Calculated properties

shorted FeCAP made of (001)-oriented Pca21 ZrO2 and (0001)-oriented, boron-terminated ZrB2 electrodes, sharp-interface monodomain model, 8 cation planes, ZrB2 (AlB2 prototype) strained to the film's in-plane cell, cubic fluorite reference for P by TASK on r2SCAN+rVV10 geometries (remark: not checked against measurements) => out-of-plane electric field in the film (negative when opposite to the polarization) 3.0 MV/cm
an extra S atom in amorphous Ta36Si14N50, mean over cells by r2SCAN on a learned potential's geometries (remark: a learned potential made the glass; too high, as those sites weren't relaxed in DFT) => median energy of the non-lowest sites above the most stable 3.73 eV
HfO2 + 6.25 at.% Sn (cation basis), orthorhombic Pbca, antipolar, on a (111) polar-phase template at 0% epitaxial strain, in its own energetically favored orientation, one Hf30Sn2O64 quasirandom configuration by r2SCAN+rVV10 => volume per cation 32.97 Å³, mean biaxial stress (tension positive) 1.2 GPa
cubic rhodium aluminide (RhAl) (Pm-3m), tensile axis ∥ [110], all other σ_ij = 0 by DFT (PBEsol) (remark: past the first instability in r2SCAN) => true stress at 10% tensile strain 23.0 GPa, true stress at 12.5% tensile strain 26.6 GPa, true stress at 15% tensile strain 29.4 GPa, true stress at 17.5% tensile strain 31.4 GPa, true stress at 20% tensile strain 32.7 GPa, true stress at 22.5% tensile strain 33.6 GPa
a-InGaO (In:Ga = 1:2), O atom (bonded to 1 In and 2 Ga; to 3 Ga without the defect; 3.64 Å from the defect) at interstitial H (charge -1; as a hydroxyl; nearest metals Ga at 2.4 Å, In at 2.6 Å, Ga at 2.7 Å, Ga at 2.8 Å and Ga at 3.1 Å) by DFT (r2SCAN) (remark: such values missed their lab check; a learned potential made the glass; metals trap two of the electrons, and in HSE06 such forms are almost never as stable as charge +1; includes a lasting rearrangement of the glass) => C_Q(¹⁷O) -4.47 MHz, quadrupolar asymmetry 0.70
dissociation of adsorbed Si3H8 into adsorbed SiH3SiH2 and SiH3 on the Co/Si-terminated CoSi(100) surface bearing 3.4 CO per nm², 1.17 nm² of surface per periodic cell by RPBE//rev-vdW-DF2 (remark: it may split as it lands; the barrier may be too low, as DFT didn't follow the whole path) => barrier height from the adsorbed reactant to the transition state 0.55 eV
organosilica glass (SiCOH) with Si:CH3 = 3:1 (model composition Si30C10O55H30), reaction Si-O + CH3OH → Si-OCH3 + H-O of one molecule with one Si-O bond, product state for one representative 1.64 Å bond, attacked Si coordinated to 3 O and 1 C, leaving O coordinated to 2 Si at 132° to that bond by r2SCAN+rVV10 (remark: the glass is a bond-switching model) => Bader charge on the attacked Si atom 3.14 e, net atomic charge of the leaving O from Bader analysis -1.50 e, net Bader charge on the reacting molecule's O -1.39 e, net Bader charge on the transferring H 0.68 e
interstitial O in a-InGaZnO4 cooled at a rate of 270 K ps⁻¹, site that relaxes to a peroxide ion in charge state 0, with one O bonded to two Ga at 1.98 and 2.12 Å and the second O to two In at 2.09 and 2.22 Å by hybrid DFT (HSE06) (remark: a learned potential made the glass; not checked against measurements, and a related check on crystals missed; a single hole may be bound too weakly; one site in one model; includes a lasting rearrangement of the glass; a lower form of another sort isn't counted) => effective electron correlation energy (U) -1.19 eV
amorphous In-Ga-Zn oxide (In:Ga:Zn = 4:1:1), O atom (of a hydroxyl; neighbours In at 2.16 Å (which has 6 O), In at 2.23 Å (5 O), In at 2.51 Å (6 O); H at 0.988 Å; 0.99 Å from the defect) at interstitial H (charge +1; as a hydroxyl; nearest metals Ga at 2.6 Å, In at 2.6 Å, In at 2.8 Å, In at 3.0 Å and In at 3.3 Å), 1 eV broadening, energy scale calibrated to ZnO's measured peak by r2SCAN with a full core hole (remark: not checked against measurements; a learned potential made the glass; the structure isn't a minimum in HSE06; includes a lasting rearrangement of the glass) => oxygen K-edge photoabsorption cross section at peak 1 of 2 0.80 Mb, O K-edge XAS intensity at the top of peak 2 of 2 (as a cross section) 1.39 Mb
reaction Ir(EtCp)(chd)(g) + 7/2 N2H4(g) → Ir(s) + C6H6(g) + 7 HCN(g) + 9 H2(g), chd: 1,3-cyclohexadiene by optB88-vdW//rev-vdW-DF2 (remark: this method missed its lab check, putting depositions too far uphill) => reaction energy from total electronic energies 7.17 eV, Gibbs free energy of reaction at 200 °C and 1 bar partial pressure of each gas -3.67 eV, Gibbs free energy of reaction at 300 °C and 1 bar partial pressure of each gas -5.42 eV, Gibbs free energy of reaction at 400 °C and 1 bar partial pressure of each gas -7.19 eV
amorphous phase of In-Ga-Zn-O with 1:3:2 cation stoichiometry, O atom (neighbours Ga at 1.83 Å (which has 4 O), Ga at 1.86 Å (4 O), Zn at 1.99 Å (4 O)), defect-free quenched configuration #8, spectral broadening 1 eV, measured ZnO peak used as the energy calibration standard by r2SCAN with half a core hole (remark: not checked against measurements; a learned potential made the glass) => oxygen K-edge photoabsorption cross section at peak 1 of 3 1.05 Mb, O K-edge XAS intensity at the top of peak 2 of 3 (as a cross section) 1.09 Mb, σ_peak (O K-edge XAS, peak 3 of 3) 0.56 Mb
SiO2/strained-Si0.75Ge0.25(110) (in-plane lattice constant of Si), added B atom (bonded to 2 O at 1.36 Å and 1 Si at 2.07 Å; 1.1 Å into the amorphous SiO2 from the interface) at a Si dangling bond (backed by two O and one Si) with B in place of the Si (charge 0; 1.1 Å into the amorphous SiO2 from the interface) in a stack by r2SCAN ΔSCF on HSE06 geometries (remark: atoms' shifts narrowly missed their lab check; one small model of the interface) => boron 1s core-electron binding energy (ref. Si0.75Ge0.25 VBM, single-line experimental calibration) 191.38 eV
self-trapped holes (a peroxide at charge +2) in amorphous In-Ga-Zn oxide (In:Ga:Zn = 2:3:1) by DD-PBE0 (remark: a learned potential made the glass; not checked against measurements, and a related check on crystals missed) => inter-site SD of the +2/0 charge transition level (CTL) for sites at the top of the VB 0.25 eV, standard deviation among valence-band-edge sites of the +2/0 charge-state transition level referenced to the valence band maximum 0.19 eV
trisilicon tetranitride (Si3N4), N primary knock-on atom (PKA), β-Si3N4, 3-fold-axis site, 3-coordinated (Si), 182 atoms at 0 K, PKA along hexagonal [-0.96 1 -0.04 0.97], 15° from the nearest bonded-neighbour direction, 0.5 Å impact parameter on the Si atom 1.7 Å ahead, single MD trajectory, E_R = 42.8 eV by r2SCAN molecular dynamics => instantaneous KE of the primary recoil (t = 2.32 fs) 32.25 eV, instantaneous KE of the primary recoil (t = 3.77 fs) 12.99 eV, instantaneous KE of the primary recoil (t = 5.58 fs) 8.67 eV, instantaneous KE of the primary recoil (t = 7.89 fs) 12.62 eV, instantaneous KE of the primary recoil (t = 12.16 fs) 10.47 eV, instantaneous KE of the primary recoil (t = 17.73 fs) 7.33 eV
OSiMe3- and OH-terminated amorphous SiO2 (2.1 and 2.1 per nm², respectively), C atom (in C4H13HfO4; bonded to 3 H and O; C-O 1.44 Å) of reacted Hf(OMe)4 (turned into C4H13HfO4 (with H from the slab, on O)), adsorbate coverage of 0.69 per nm² by r2SCAN ΔSCF on r2SCAN+rVV10 geometries (remark: its lab check passed, but had no case like this; one small patch, and a learned potential made the glass; the surface is metastable, as it has a lower form; other products may be lower) => C 1s core ionization energy (relative to the vacuum level of the surface with no adsorbate, calibrated using one experimental peak) 291.55 eV
diamond cubic elemental silicon (Fd-3m), tantalum interstitial (Ta(i)), +2 charge state with 3 unpaired e⁻ by hybrid DFT (HSE06) => nearest-neighbor Ta–Si distance (4 Si atoms) 2.49 Å, longitudinal force constant Φ_L(Ta–Si) for the 4 Si atoms nearest to Ta 7.6 eV/Å², 5th to 10th shortest Ta–Si interatomic distance 2.77 Å, Ta–Si stretching force constant for the 5th to 10th nearest Si atoms 3.4 eV/Å²
the reaction Rh(CH2CHCH2)* + H* → Rh* + CH3CHCH2* on Rh(100) by rev-vdW-DF2 (remark: the saddle is only one stage's, and another may be higher; DFT didn't follow the whole path) => r(Rh···C) of the scissile bond in the transition structure 2.11 Å, r(C···H) of the newly forming bond in the transition structure 1.58 Å, magnitude of the TS imaginary frequency with the slab atoms held fixed 798 cm-1, net QTAIM charge on the adsorbate in the transition state 0.02 e, ΔZPE‡ (forward) 0.03 eV
reaction Al(CH3)2Cl* → Al(CH3)Cl* + CH3* on Al/Ni-terminated NiAl(110) precovered with 3.0 (EtCp) per nm², 1.64 nm² of surface per periodic cell by RPBE//rev-vdW-DF2 (remark: it may split as it lands; the reactant is unbound in this method, so this means little) => barrier height from the adsorbed reactant to the transition state 1.38 eV
cadmium-doped wurtzite ZnS (25% of cation sites), cell relaxed to zero stress, single Zn36Cd12S48 SQS, all units switched together via the layered hexagonal phase by DFT (r2SCAN) (remark: the same calculation in r2SCAN+rVV10 missed its lab check; real films switch at far lower fields) => intrinsic E_c from the steepest slope of the path (forward) 30.2 MV/cm, ideal coercive field from the steepest point of the switching energy profile, backward 29.3 MV/cm
OH-terminated amorphous Ta2O5 (4.7 OH nm⁻²), reaction O-H* + Hf(NEtMe)4 → O-Hf(NEtMe)3* + HNEtMe (first ligand exchange), calculated in a cell of 1.27 square nanometers by r2SCAN+rVV10 (remark: one patch of a glass that a learned potential made) => top of the slab's occupied states referenced to vacuum before the step -6.64 eV, lowest unoccupied eigenvalue of the slab prior to the step (E_vac = 0) -2.91 eV, highest occupied orbital energy E_HOMO of the reacted slab (vacuum level at zero, any gaseous product desorbed) -4.69 eV, energy of the slab's lowest unoccupied state relative to the vacuum level after reaction and removal of any gas-phase product -3.29 eV
crystalline InGaZnO4 (R3m) at a substitutional Ce doping level of 1.4×10²¹/cm³ (Zn-site fraction 11.1%), periodically doped crystal, Ga and Zn segregated by layer, neutral dopants, cell held at the pristine r2SCAN size and shape, no spin-orbit interaction by DFT (r2SCAN) (remark: not checked against measurements) => CBM weight on Ce 1.1 %, minority-spin CBM minus majority-spin CBM 0.007 eV
hexagonal cadmium(II) selenide, platinum interstitial (Pt(i)), each chemical potential set to the energy per atom of the pure element by r2SCAN+rVV10 with HSE06 band edges (remark: a lower state may be missing; not checked against measurements) => formation energy ΔE_f with the Fermi level at the center of the bandgap 1.72 eV, energetically most favorable charge state, Fermi level halfway between VBM and CBM 0.00 e
a Ga vacancy near the interface of Al2O3 on Ga-terminated GaAs(001), 0.1 Å into the GaAs from interface 1, the upper cation-terminated (001) face of GaAs against Al2O3, at a site bonded to 2 As + 3 O by HISS (remark: one site in one model; a metastable level in HSE06; includes a wider rearrangement of the stack; the defect moves or rebonds away from this site; not converged with the cell's size; the same calculation in HSE06 missed its lab check) => thermodynamic charge transition level ε(+1/0) referenced to the GaAs valence band maximum 0.39 eV
dimer-reconstructed Si0.5Ge0.5(100) bearing OH on Si and H on Ge in all dimers, in an alternating left-right pattern along the row, C atom (in C2H5Zn; bonded to 3 H and C) of the adsorbed product of the step O-H* + ZnEt2 → O-ZnEt* + C2H6, adsorbate coverage of 0.82 per nm² by r2SCAN ΔSCF on r2SCAN+rVV10 geometries (remark: not checked against measurements; one random arrangement of the alloy; the product may have lower forms) => C 1s CLS referenced to C bonded to 3 H and C in the free ZnEt2 molecule -0.66 eV, initial-state part of the C 1s shift (relative to C bonded to 3 H and C in gaseous ZnEt2) 0.61 eV, screening contribution to the C 1s CLS vs. C bonded to 3 H and C in gas-phase diethylzinc -1.27 eV